Simulation summary

IrZnBi intermetallic (I4/mmm, #139) / r²SCAN / electronic DOS at the Fermi energy: 0.37 per eV per atom
CuCrTaS4 (copper chromium tantalum sulfide) (Imma, #74) / r²SCAN / electronic DOS at the Fermi energy: 0.33 per eV per atom
ScMoB2 (scandium molybdenum boride) (Pmc21, #26) / r²SCAN / electronic DOS at the Fermi energy: 0.35 per eV per atom
Ca5Al intermetallic (Cmmm, #65) / r²SCAN / electronic DOS at the Fermi energy: 0.75 per eV per atom